Computed values

HISS gives a N_{O}-V_{O} pair in monoclinic indium gallium zinc oxide in P2/m, no. 10 (in the cation-ordered cell, at one O site with 2 Ga and 2 Zn nearest neighbours (average bond 2.03 Å) and another O site with 3 In and 1 Zn nearest neighbours (average bond 2.12 Å), spin moment 0 μB for charge +3 and 1 μB for charge +2) (remark: one charge is never the lowest (negative U); the pair isn't bound at some charges; this method missed its lab check) an E(3+/2+) - E_VBM of 1.14 eV and an E_CBM - E(3+/2+) of 2.90 eV.